DFT results

| formula | symmetry | method | result |
|---|---|---|---|
| LuSbO4 | I-4m2 | r²SCAN+rVV10 | theoretical density 7.02 g/cm³; formation energy ΔEcp relative to the most competing phases 117 meV per atom; cohesive energy (E_coh) 5.69 eV atom⁻¹ |
| BiKTe2 | R-3m | r2SCAN | theoretical density 5.61 g/cm³; cohesive energy (E_coh) 2.65 eV atom⁻¹ |
| V2LaRbO7 | P6_3/mmc | r2SCAN | theoretical density 3.05 g/cm³; formation energy ΔEcp relative to the most competing phases 58 meV per atom; cohesive energy (E_coh) 5.97 eV atom⁻¹ |
| CrFeF4 | C2/m | r2SCAN | theoretical density 4.10 g/cm³; formation energy ΔEcp relative to the most competing phases 125 meV per atom; cohesive energy (E_coh) 4.48 eV atom⁻¹ |
| VRbTeO6 | P3 | r²SCAN+U | theoretical density 4.17 g/cm³; formation energy ΔEcp relative to the most competing phases 70 meV per atom |
| Ga3RuLu | Pm-3m | r2SCAN | theoretical density 9.59 g/cm³; formation energy ΔEcp relative to the most competing phases 5 meV per atom; cohesive energy (E_coh) 4.42 eV atom⁻¹; density of states at the Fermi level 0.33 per eV per atom |
| CuCoGe | P4/nmm | r2SCAN | theoretical density 8.41 g/cm³; formation energy ΔEcp relative to the most competing phases 109 meV per atom; cohesive energy (E_coh) 4.13 eV atom⁻¹; density of states at the Fermi level 0.31 per eV per atom |
| BiNb2Ta7 | C2/m | r²SCAN+rVV10 | theoretical density 14.52 g/cm³; formation energy ΔEcp relative to the most competing phases 43 meV per atom; cohesive energy (E_coh) 7.43 eV atom⁻¹; density of states at the Fermi level 1.07 per eV per atom |